Calculated properties

Crystal & Space group & System & Theory & Result \\
\hline
K2Zr2O5 & C2/m, monoclinic & using the K2Ti2O5 cell parameters & GGA-PBEsol & median energy of the optical transitions 8.903 eV \\
molybdenum(IV) selenide & P42/mnm, tetragonal & - & r²SCAN & density of states within about 0.2 eV of the Fermi level 0.675 states/eV per atom \\
Ti4Ir2Co4NiPtAl4 & I-42m, tetragonal & uniaxially strained by +1% along [001] & r²SCAN & calculated band gap 0.00 eV \\
Sr2TaNO3 & Immm & +1.5% biaxial strain in the (001) plane & N12 & calculated band gap 0.74 eV \\
hexachlorobenzene (perchlorobenzene) & - & - & r2SCAN+D3(BJ)-ATM & hole mass (harmonic mean over directions) 1.599 m_e \\
Ge3Sn3Si2 & Cm & - & HSE & calculated band gap 0.71 eV \\
InFeIr2 & Fm-3m & - & PET-OMat-S (machine-learned potential) & volume 15.5 Å³/atom \\
Au3Cu3P2S8 & P1 & on the lattice of Ag3Cu3P2S8 & HSE & mean distance to the nearest neighbour 2.161 Å; mean distance from the Au site to its 4 nearest neighbours 2.630 Å \\